Simulation summary

formula	space group	case	theory	remark	result
ScSCl	Pmmn, #59	-	GGA-PBE	-	volume 27 Å^3/atom
NO2	P63mc	-	r²SCAN+D4	-	calculated smallest direct gap 1.54 eV
Cs2TiSb2S6	P-3, #147	-	HSE06 hybrid DFT	-	calculated electronic band gap 1.8 eV
zirconium titanium silicide (ZrTi2Si2)	I4/mmm, #139	-	r2SCAN meta-GGA	-	volume 17 Å^3/atom
vanadium manganese nickel antimonide (VMnNi2Sb2)	P21/m, #11	-	r²SCAN+rVV10	-	density ρ 8.01 g/cm3; energy above the lowest-energy combination of other phases 148 meV atom⁻¹; cohesive energy Ec 4.15 eV/atom; density of states at the Fermi energy 0.38 per eV per atom
MgBe13	Fm-3c	-	r²SCAN+rVV10	-	volume 9 Å^3/atom
rubidium barium vanadium iodide (Rb2BaVI6)	P21/c, #14	-	GGA-PBE	-	largest atom-resolved magnetic moment 2.64 Bohr magnetons; magnetization 0.00 T; energy advantage of parallel spin alignment over the best alternative arrangement 0.0 meV per magnetic atom
CaNi3Al2 intermetallic	P6/mmm, #191	element: Ca	PET-MAD, harmonic (on a structure that the potential relaxed and DFT didn't)	-	MLIP-predicted lowest ω_opt(Γ) (< 0 if imaginary) 92 cm-1; MLIP highest zone-center phonon frequency without the non-analytical correction 375 cm-1; lowest cell-doubling zone-boundary phonon frequency (MLIP, imaginary modes shown as negative) 71 cm-1; largest imaginary phonon frequency from a machine-learning potential (given as negative, 0 if none) 0 cm-1; phonon ω_max (MLIP) 386 cm-1; first moment of the normalised phonon DOS from a machine-learned potential 212 cm-1
rhombohedral PZO	R3m, #160	-	HSE06 hybrid DFT	-	calculated electronic band gap 4.1 eV
Ni8O9	P-31m	-	r²SCAN+U	-	ΔEf -1.1 eV/atom
potassium silver bromide (KAg4Br5)	C2221, #20	-	r²SCAN+rVV10	-	density ρ 5.68 g/cm3; cohesive energy Ec 2.80 eV/atom
TmIrPt intermetallic	Imma, #74	-	GGA-PBE	4f moments left out	net spin moment 0.0 Bohr magnetons per atom
NaNiSn3 intermetallic	Pm-3m, #221	-	r2SCAN meta-GGA	-	volume 25 Å^3/atom
Gd2MnAu2 intermetallic	Immm, #71	-	r2SCAN meta-GGA	-	compression modulus 83 GPa
Sr2Mn3AsP3	Imm2, #44	-	r2SCAN meta-GGA	-	largest atom-resolved magnetic moment 3.67 Bohr magnetons; magnetization 0.00 T; energy advantage of parallel spin alignment over the best alternative arrangement -486 meV per magnetic atom
NaFe(AsO4)F	C2/c, #15	-	r²SCAN+U	-	density ρ 4.05 g/cm3; energy above the lowest-energy combination of other phases -41 meV atom⁻¹